Computed values

AlIr2W (P4/mmm) / r2SCAN / softest optical mode frequency at q = 0 (negative if unstable) 113.7 cm⁻¹